First-principles data

Task: estimate the PET-MAD-S 1.6+D3(BJ) (machine-learned potential) result for La2GeCl2 (R-3m) (+1.6% biaxial strain in the (0001) plane).
Answer: cell volume per atom 30.3 Å^3/atom

Task: estimate the PBEsol result for Cl2OPdPt (C2/c).
Answer: cell volume per atom 20.1 Å^3/atom

Task: estimate the rev-vdW-DF2 result for ZrMo3S8 (Imm2).
Answer: cell volume per atom 18.7 Å^3/atom

Task: estimate the r2SCAN result for intermetallic Ta3Ni2 (I4/mmm).
Answer: cell volume per atom 15.1 Å^3/atom